DFT results

Q: What does rVV10 give for GaS2 [P-1] (remark: doubtful: it relaxed to a cell whose proportions differ from the given one's by over 8%)?
A: The electron effective mass is 0.37 m_e.

Task: estimate the Stillinger-Weber (force field) result for CdHg2Se2Te [Cmc21].
Answer: lowest optical phonon at the zone centre (negative if imaginary) 47.74 cm⁻¹

Task: estimate the SevenNet-l3i5 (machine-learned potential) result for the (11-20) facet of Zr2TaMoC4 [R3m] (8.0 Å thin film).
Answer: surface energy 2.55 J/m2

Q: What does MACE-MPA-0 (machine-learned potential) give for Ca3Zn2Ga [P-3m1]?
A: The shear modulus (Hill average) is 23.70 GPa, the Young's modulus (Hill average) is 56.53 GPa, the elastic constant C11 is 65.29 GPa, the elastic constant C12 is 15.33 GPa, the elastic constant C13 is 11.51 GPa and the elastic constant C33 is 68.74 GPa.

Task: estimate the DFT (r2SCAN) result for the (10-10) surface of Sc3RuPt2 [P-3m1] (7.9 Å film).
Answer: work function 3.54 eV

Q: What does PET-MAD-S 1.6 (machine-learned potential) give for the (10-11) facet of Au2Sn3 [R-3c] (5.9 Å thin film)?
A: The surface energy is 0.48 J/m2.

Q: What does PET-OMat-S (machine-learned potential) give for a neutral vacant Mo site in Ta2MoAlN2 [P21/m] (24-atom supercell, elemental reference states)?
A: The formation energy is 2.03 eV.

Q: What does hybrid DFT (HSE06) give for the (010) facet of In4AlAs3Sb2 [Cm] (6.5 Å thin film)?
A: The electron affinity is 4.33 eV.

Q: What does r2SCAN+D3(BJ) give for a neutral Al interstitial in Ga6AlPAs6 [R3m] (42-atom supercell, elemental reference states)?
A: The formation energy is 3.88 eV.

Q: What does DFT-LDA give for the (100) facet of SrAuGa2Sn [Imm2] (4.4 Å thin film) (remark: doubtful)?
A: The density of states within about 0.2 eV of the Fermi level is 0.473 states/eV per atom.

Task: estimate the DFT (r2SCAN) result for a neutral Rb interstitial in Cs2RbAlCl6 [Fm-3m] (supercell of 30 atoms).
Answer: net spin moment of the cell 1 μB and largest spin moment on one atom 0.463 μB

Task: estimate the HISS+SOC result for the (110) surface of RuIrCuAl [P4mm] (8.1 Å film).
Answer: density of states within about 0.2 eV of the Fermi level 0.424 states/eV per atom

Task: estimate the SevenNet-0+D3(BJ) (machine-learned potential) result for a free-standing 2D crystal of Li2TeCl6 [P-31m] (number of layers: 1).
Answer: cleavage energy 0.17 J/m2

Q: What does DFT (PBEsol) give for RhAl2 [I4/mmm] (remark: doubtful: it relaxed to a cell whose proportions differ from the given one's by over 8%)?
A: The density of states within about 0.4 eV of the Fermi level is 0.326 states/eV per atom.

Q: What does DFT (PBEsol) give for a P dopant on a Se site in antifluorite Na2Se (substitution level 1/8)?
A: The net spin moment of the cell is 1 μB and the largest spin moment on one atom is 0.304 μB.

Task: estimate the rVV10 result for FeNb2Te5S [Cm].
Answer: formation energy -0.31 eV/atom

Task: estimate the PET-OMAD-S (machine-learned potential) result for Ti3Nb2Ru5 [P2/m].
Answer: formation energy -0.52 eV/atom

Q: What does TPSS give for Ru substituting for Sr (17-fold site) in β-Sr2SiO4 [P21/c] (1 in 8) (remark: doubtful: the run may have ended in a false, metastable or unconverged electronic or spin state)?
A: The net spin moment of the cell is 2 μB and the largest spin moment on one atom is 1.625 μB.

Q: What does DFT (r2SCAN) give for SrPdAs [Cmcm]?
A: The lattice constant a is 4.290 Å, the lattice constant b is 7.400 Å, the lattice constant c is 8.968 Å, the density is 6.275 g/cm³, the mean distance to the nearest neighbour is 2.758 Å and the mean distance from Sr to its 12 nearest neighbours is 3.337 Å.

Q: What does PET-MAD-S 1.6 (machine-learned potential) give for LaZrAs [P4/nmm]?
A: The shear modulus (Hill average) is 30.52 GPa, the Young's modulus (Hill average) is 78.75 GPa, the elastic constant C11 is 103.7 GPa, the elastic constant C12 is 73.89 GPa, the elastic constant C13 is 35.18 GPa and the elastic constant C33 is 84.12 GPa.

Task: estimate the hybrid DFT (HSE06) result for the (010) facet of InAl2P3 [Cc] (17.8 Å thin film).
Answer: mean distance to the nearest neighbour 2.381 Å, distance between the film's outermost nuclei 16.21 Å and shortest distance between two atoms 2.306 Å

Q: What does PET-OMat-S (machine-learned potential) give for V2MnSn2Si4 [C2]?
A: The elastic Debye temperature is 430.6 K.

Task: estimate the DFT (PBEsol) result for neutral H at an interstitial site in ZrCuGaGe [P4/nmm] (32-atom supercell, elemental reference states).
Answer: formation energy 0.08 eV

Q: What does DFT (PBEsol) give for the (001) facet of V11Ir [Immm] (18.7 Å thin film)?
A: The density of states within about 0.2 eV of the Fermi level is 1.192 states/eV per atom.